## ZrHfO4 (#7), N–Al complex (N(O)–Al(Hf)), polar orthorhombic phase, Hf and Zr in alternate (001) planes, charge +1, spin 1/2, on the O site with 2 Hf and 1 Zr at a mean 2.11 Å, about C1 symmetry, nucleus: N with 1 O at 1.40 Å, 1 Al at 1.93 Å and 1 Zr at 2.36 Å, part of the defect and with the most spin
HSE06 results
¹⁴N principal hyperfine coupling constant (smallest in magnitude): -8.01 MHz
¹⁴N HFC principal value Aii (second largest in magnitude): -10.1 MHz
¹⁴N hyperfine A-tensor eigenvalue with the largest absolute value: 117 MHz
part of the ¹⁴N hyperfine constant a_iso due to core-electron spin polarization: -42.2 MHz

## w-AlN, Ag replacing Al, charge -1, spin 1/2, about C3v symmetry, nucleus: N with 4 Al at 1.91 Å, 5.19 Å from the atom with the most spin
HSE06 results
¹⁴N principal hyperfine coupling constant (smallest in magnitude): 4.89 MHz
¹⁴N HFC principal value Aii (second largest in magnitude): 4.89 MHz
¹⁴N hyperfine A-tensor eigenvalue with the largest absolute value: 9.06 MHz
part of the ¹⁴N hyperfine constant a_iso due to core-electron spin polarization: -1.24 MHz